Computed values

At the GGA-PBEsol level, HfZr3N4 [Pm-3m] shows a mean atomic volume of 11.7 Å³/atom.

According to r²SCAN, Ni₃Ir₃B₅ [#63] has a mean atomic volume of 9.6 Å³/atom.

According to r²SCAN, Ca7Ag24ZnF48 [Cmm2] has a mean atomic volume of 15.4 Å³/atom.

At the r²SCAN+rVV10 level, CsBaTa₃Ru₈In₂Sn₅ [#115] shows a mean atomic volume of 23.0 Å³/atom.